| compound | symmetry | case | functional | remark | result |
|---|---|---|---|---|---|
| ZnGeO3 | Pnma | Ru substituting for Ge, 1 in 8 | PBEsol | - | energy of substitution 2.75 eV |
| Y6Rh5Pd | Cmmm | (010) surface, 14.4 Å film | HSE06 | doubtful: it includes the strain energy of another functional's geometry | surface formation energy 1.32 J m-2 |
| YSc₂InN₄ | Imma | - | SevenNet-l3i5 (machine-learned potential) | - | lowest q = 0 optical phonon frequency ν_opt (minus sign if imaginary) 109.9 cm^-1 |
| Ca2AuO2Br | R-3m | (11-20) surface, 9.4 Å film | MACE-MPA-0 (machine-learned potential) | - | surface formation energy 0.70 J m-2 |
| RbLiSnBr₆ | P312 | - | AM05 | - | volume 36.9 Å^3/atom |
| Sn₂TeS₆ | P3̄1m | 2D form, 1-layer-thick film | HSE12s | - | ionization potential (IP) 6.53 eV |
| rorisite (CaFCl) | P4/nmm | neutral calcium vacancy, biaxially strained by +1.2% in the (001) plane, supercell of 24 atoms, pure-element chemical potentials | PBEsol | - | E_f 10.57 eV |
| Sn₄SbP₂ | R3̄m | indium dopant on a tin site (6-fold site), 1 in every 16 substituted | rev-vdW-DF2 | doubtful: it includes the strain energy of another functional's geometry | energy of substitution -0.06 eV |
| Ga₄NPAs₂ | I4̄2m | - | HSE06 | - | E_form -0.36 eV atom⁻¹ |
| Ba₂SrWO₆ | C2/m | selenium dopant on an oxygen site (5-fold site), 1 in every 24 substituted | HSE06 | - | energy of substitution 3.50 eV |
| YbMnSb₂ | P4/nmm | iron dopant on a manganese site, 1 in every 8 substituted | SevenNet-l3i5 (machine-learned potential) | - | energy of substitution 0.17 eV |
| BaCaCuAl | R3m | Zn substituting for Al, 1 in 7 | r²SCAN | - | near-Fermi-level density of states (DOS, window half-width ≈ 0.4 eV) 0.853 states/eV per atom |
| VCo₃Ni₃ | P6₃/m | (101̄0) surface plane, 11.4 Å slab | r²SCAN+rVV10 | doubtful | work function 4.66 eV |
| WC-type TaN | - | - | LDA | - | C33 914.2 GPa; C44 272.2 GPa; isotropic Poisson ratio (VRH) 0.218; longitudinal sound velocity vl (polycrystalline) 6.939 km s⁻¹; vt (polycrystal) 4.166 km s⁻¹; Debye temperature ΘD from the average sound velocity 628.6 K |
| Fe₅Co₃NiPd | Cm | - | r²SCAN | doubtful: the cell and its end members may not have kept one structure | enthalpy of mixing ΔH_mix from the C2/m end members Fe₅Co₃Ni₂ and Fe₅Co₃Pd₂ 18.53 meV/atom |
| Y₂HfO₅ | Cmcm | (001) surface plane, 5.4 Å slab | PET-OMAD-S (machine-learned potential) | - | surface formation energy 1.45 J m-2 |
| 2H-MoTe₂ | P6₃/mmc | tin dopant on a molybdenum site, 1 in every 8 substituted | rVV10 | doubtful | total magnetization of the cell 0.278 μ_B; max. atomic spin moment ms 0.178 μ_B |
| Nb₄VIr₅ | P4/mmm | - | HISS | - | near-Fermi-level density of states (DOS, window half-width ≈ 0.2 eV) 0.631 states/eV per atom |
| LaCoC₂ | Cc | - | PBEsol | - | volume 13.1 Å^3/atom |
| Zr₃Au₂Zn₄ | C2/m | - | PET-OMat-S (machine-learned potential) | - | volume 17.7 Å^3/atom |
| InAl₅P₂As₄ | P1 | neutral aluminum antisite on the arsenic site (site 1 of 4), 24-atom cell, μi = μi(pure element) | PBEsol | doubtful | E_f 3.55 eV |
| Ag₂SiSeTe₂ | Cmc2₁ | (010) surface plane, 7.4 Å slab | PBEsol | - | surface formation energy 0.15 J m-2 |
| Na₇Ag₅Sb₄O₁₆ | P2 | - | SevenNet-0 (machine-learned potential) | - | incompressibility 54 GPa |
| YBCO-124 (Ba2YCu4O8) | - | Li substituting for Cu (site 1 of 2), 12.5% Li | r²SCAN | - | a 3.864 angstrom; lattice parameter b 26.93 angstrom; length of lattice vector c 3.834 angstrom; average of the 4 shortest interatomic distances from the doping site 1.980 angstrom; relative change in volume per atom -0.816 % |
| In₇GaS₈ | Cm | - | PET-OMat-S+D3(BJ) (machine-learned potential) | - | E_form -0.61 eV atom⁻¹ |
| LiScPdGe | F4̄3m | (110) surface plane, 4.4 Å slab | PET-OMat-S (machine-learned potential) | - | surface formation energy 1.09 J m-2 |
| MgHgZnS3 | P3m1 | neutral Zn interstitial, 48-atom cell | HSE06 | - | calculated largest energy gap near the Fermi level 1.483 eV; calculated highest occupied to lowest unoccupied eigenvalue gap 1.483 eV |
| In2GeSTe2 | P3m1 | (11-20) surface, 6.2 Å film | PBEsol | - | calculated direct gap Eg,dir 0.241 eV |
| Nb8V | I4/mmm | neutral Nb vacancy (14-fold site), 27-atom cell, V-rich | r²SCAN | - | E_f 3.07 eV |
| Zr₂PtNiGe₄ | Pm | - | LDA | - | near-Fermi-level density of states (DOS, window half-width ≈ 0.4 eV) 0.465 states/eV per atom |
| corundum-type V₂O₃ | - | phosphorus dopant on an oxygen site, 1 in every 24 substituted | r²SCAN | doubtful | a 4.993 angstrom; length of lattice vector c 14.16 angstrom; average of the 4 shortest interatomic distances from the doping site 2.221 angstrom; relative change in volume per atom 1.727 % |
| HfNbPd | - | (100) film, about 8 Å thick (on the ordered crystal's own axes) | HSE06 | - | calculated energy gap 0.00 eV |